Within ωB97M-V/SMD//B3LYP-D4, the intermediate in the aqueous oxidation of the Si-Si bond of SiH2(OH)-Si(GeH3)3 (a cluster model of SiGe) by HO2⁻ (3 further explicit waters, etchant at 1 mol/L, multistep oxidation; at this point: adduct) is found to have a Si(central)–Si(leaving) Wiberg index of 0.85, a net atomic charge of the silicon centre from intrinsic atomic orbitals of 0.92 e and an IAO charge on the leaving Si of -0.11 e.